Computed values

[r2SCAN+rVV10] La₄Pt₂ThTe₈ [I-4, no. 82]: compression modulus = 60 GPa
[r2SCAN] CaMg₂Zr₃N₆ [P-3m1, no. 164]: compression modulus = 184 GPa
[r2SCAN] LaHfTaO₆ [P2₁2₁2₁, no. 19]: compression modulus = 172 GPa
[r2SCAN] Ti₂NbIn₂N₂ [R3m, no. 160]: compression modulus = 154 GPa
[r2SCAN] LaYO₂ [P4mm, no. 99]: compression modulus = 52 GPa
[r2SCAN] Ti3SnO [Cmcm]: compression modulus = 146 GPa
[r2SCAN] La₃Pd₂ [R-3, no. 148]: compression modulus = 53 GPa
[r2SCAN] BaSr₂(O₂)₃ [P-1, no. 2]: compression modulus = 80 GPa
[r2SCAN] Rh₆ZnAl₅ [Immm, no. 71]: compression modulus = 213 GPa
[r2SCAN+U] Bi₁₄Mg₃Ni₅As₂O₄₈ [P2, no. 3]: compression modulus = 153 GPa
[r2SCAN] CaTi₄Sn₃O₁₂ [I4mm, no. 107]: compression modulus = 85 GPa
[r2SCAN] BaGd₂NiO₅ [Immm, no. 71]: compression modulus = 140 GPa